Simulation summary

An N atom (in a molecule with no bond to the surface; bonded to H and 3 C; donating an H bond to O) of intact adsorbed NMe3 on TiN(111), with a full layer of O in the places of the next N, and H on one O in three (coverage 1.08 per nm²) was studied in r2SCAN ΔSCF on r2SCAN+rVV10 geometries (remark: its lab check passed, but had no case like this; an idealized termination), where its N 1s XPS shift due to initial-state effects, measured from the substrate's own peak equals 3.02 eV. An N atom (in N2O; bonded to N, and to C of the surface) of reacted N2O (turned into CH3N2O (with CH3 from the slab, on Si)) on low-cristobalite SiO2(101) with surface Si–CH3 species at an areal density of 4.9 nm⁻² (at a coverage of 0.61/nm²) was studied in r2SCAN ΔSCF on r2SCAN+rVV10 geometries (remark: not checked against measurements; other products may be lower), where its initial-state N 1s CLS vs N bonded to N in N2O(g) equals -0.76 eV. An N atom (in N2, which has no bond to the surface; bonded to N; one of 2 alike) of reacted N2O (split into N2 (with no bond to the surface) and O (on Si)) on hydrogen-passivated Si(111) surface with one H per outermost Si atom (at a coverage of 0.87/nm²) was studied in r2SCAN ΔSCF on r2SCAN+rVV10 geometries (remark: not checked against measurements; other products may be lower), where its initial-state N 1s CLS vs N bonded to N in N2O(g) equals 0.04 eV. An N atom (in C11H24N3Zr, which has no bond to the surface; bonded to H, 2 C and Zr) of reacted ZrCp(NMe2)3 (turned into C11H24N3Zr (with H from the slab, with no bond to the surface)) on ruthenium (0001) bearing a complete H adlayer in the fcc positions (at a coverage of 0.99/nm²) was studied in r2SCAN ΔSCF on r2SCAN+rVV10 geometries (remark: not checked against measurements; other products may be lower), where its initial-state part of the N 1s shift (relative to N bonded to 2 C and Zr in gaseous ZrCp(NMe2)3, after adding the adsorbate-free surface's work function) equals 3.97 eV.